We ran DFT (r2SCAN) on Gd3CdAlS7 in P63 (at 300 K) and found that its median heat-carrier MFP is 38 nm, its median v_g (heat carriers) is 2.1 km s⁻¹ and its median τ of heat-carrying phonons is 14 ps.